AlZnCu₄TiSc [#123] by r²SCAN → mean interband ε2 from 800 to 2500 nm 31
LuTeAt [#59] by r2SCAN+rVV10 → field gradient Vzz (At) -39.1 ×10²¹ V/m², field gradient's asymmetry (At) 0.01
UZnSr₂O₆ [#14] by r²SCAN → electrons per atom (filled shells, Zn 3d) 9.9, band centre from the valence band top (filled shells, Zn 3d) -4.47 eV, electrons per atom (filled shells, U 6d) 1.8, band centre from the valence band top (filled shells, U 6d) -3.34 eV, electrons per atom (filled shells, U 5f) 2.5, band centre from the valence band top (filled shells, U 5f) -2.03 eV
Ir₂CoTe₆ [#12] by r²SCAN → elastic constant (C44) 42.7 GPa, elastic constant (C55) 64.6 GPa, elastic constant (C66) 43.9 GPa, elastic constant (C15) -19.6 GPa, elastic constant (C25) 10.1 GPa, elastic constant (C35) -12.8 GPa